DFT results

Q: What does r²SCAN give for Ag2NbO3 (P-3)?
A: The enthalpy of formation is -1.70 eV atom⁻¹.

Task: estimate the a fit to the RPA's screening (on r2SCAN's bands) result for NbO2F (Cmcm).
Answer: inverse range of the dielectric screening 1.17 Å⁻¹